Calculated properties

[r2SCAN+U] Ba2Ti3O8 [C2/m]: total magnetic moment per atom = 0.00 μB per atom
[DFT (r2SCAN)] jadeite (NaAlSi2O6) [C2/c]: total magnetic moment per atom = 0.00 μB per atom
[DFT (r2SCAN)] La3Mg3Ni2 [C2/m]: total magnetic moment per atom = 0.00 μB per atom
[DFT (r2SCAN)] scandium pyrogermanate [Fd-3m]: total magnetic moment per atom = 0.00 μB per atom
[r2SCAN+rVV10] Sn3Se4 [C2/m]: total magnetic moment per atom = 0.00 μB per atom
[DFT (PBEsol)] CoIn2 [Fm-3m]: total magnetic moment per atom = 0.00 μB per atom
[DFT (r2SCAN)] Ga8O5(BO4)(BO3)3 [Cm]: total magnetic moment per atom = 0.00 μB per atom
[hybrid DFT (HSE06)] CaZrGeO5 [P-1]: total magnetic moment per atom = 0.00 μB per atom
[DFT (r2SCAN)] Hf3NiP2 [Pnma]: total magnetic moment per atom = 0.00 μB per atom
[DFT (r2SCAN)] YRh3 [P6_3/mmc]: total magnetic moment per atom = 0.00 μB per atom
[r2SCAN+U] MgCdFe4O8 [R3m]: total magnetic moment per atom = 0.71 μB per atom
[hybrid DFT (HSE06)] LaErO3 [Pnma] (remark: 4f moments left out): total magnetic moment per atom = 0.00 μB per atom
[DFT (r2SCAN)] Nb2CS MAX phase: total magnetic moment per atom = 0.00 μB per atom
[DFT (r2SCAN)] Ba2Ir3O8 [P-1]: total magnetic moment per atom = 0.23 μB per atom
[DFT (r2SCAN)] InGeS3 [P-31m]: total magnetic moment per atom = 0.00 μB per atom
[DFT (r2SCAN)] InAsSe [Pnma]: total magnetic moment per atom = 0.00 μB per atom